Simulation summary

Task: estimate the DFT-HSE06 result for Fe2Ba2CuN3 [C2/c, no. 15].
Answer: computed bandgap 1.71 eV